Simulation summary

## amorphous InGaZnO4 (a-InGaZnO4), O atom (neighbours In at 2.07 Å (which has 5 O), In at 2.14 Å (6 O), In at 2.17 Å (6 O)), melt-quench model no. 8, without defects, 1 eV smearing, energy calibration from the experimental ZnO peak position
r²SCAN with a full core hole results
remark: such values missed their lab check; a learned potential made the glass
rising-edge energy at 0.25 Mb in the O K-edge absorption spectrum: 531.22 eV
center of mass of the O K-edge XAS spectrum between 528 and 548 eV: 538.10 eV
location of the 1st of 2 maxima in the O K-edge absorption cross-section: 532.9 eV
energy of the 2nd of 2 maxima in the oxygen K-edge X-ray absorption spectrum: 537.7 eV